Computed values

substrate-free HfO<sub>2</sub> film 2 cation layers thick, cut parallel to the (001) plane of the monoclinic P21/c crystal, 26 Å² surface cell, 2 × (one O swapped for 2 F) on each of the top and bottom faces by one-shot HSE06 on r2SCAN+rVV10 orbitals and geometries (remark: this method missed its lab check; the k-mesh can miss a band edge) -> ionisation energy (from the bulk band edge, mean of both faces) 10.39 eV
a free-standing (111) film of 5 cation layers cut from non-polar orthorhombic (Pbcn) ZrO2, indexed on a 5.0 × 5.6 × 5.2 Å cell, with 2 × (O replaced by NH) on each face per 48 Å² cell by one-shot HSE06 on r2SCAN+rVV10 orbitals and geometries (remark: this method missed its lab check; the Pbcn crystal isn't quite a minimum; it may have no barrier to the lower form; sensitive to the arrangement of H; only metastable; the k-mesh can miss a band edge) -> ionisation energy (from the bulk band edge, mean of both faces) 7.96 eV